Computed values

Crystal  Space group  Case  Functional  Electronic DOS in a window of about ±0.4 eV centered on the Fermi energy [states/eV per atom]
Ta2Sn3Se10  P-1  neutral Ta vacancy defect (VTa), simulation box of 30 atoms  vdW-DF-cx  0.298